Computed values

compound, case, theory, remark, result
non-crystalline In–Ga–Zn oxide with [In]:[Ga]:[Zn] = 1:3:2, "Zn atom (bonded to 4 O and 1 H; to 4 O without the defect; 1.67 Å from the defect) at an O vacancy holding one H (charge +1; as H on metal; the missing O was bonded to 2 Ga and 2 Zn; nearest metals Zn at 1.7 Å, Ga at 1.9 Å, Ga at 2.3 Å, Zn at 2.4 Å and Ga at 3.4 Å)", HSE06 on r2SCAN geometries, such values missed their lab check; a learned potential made the glass, ⁶⁷Zn NMR quadrupolar coupling parameter C_Q -15.7 MHz
amorphous In-Zn oxide (In:Zn = 1:3), "Zn atom (bonded to 4 O; 2.59 Å from the defect) at interstitial H (charge -1; as H on metal; nearest metals Zn at 1.6 Å, Zn at 1.7 Å, Zn at 2.0 Å, Zn at 2.6 Å and Zn at 3.4 Å)", r2SCAN, such values missed their lab check; a learned potential made the glass; usually not the lowest form at this charge, ⁶⁷Zn NMR quadrupolar coupling parameter C_Q -20.1 MHz; ηQ 0.64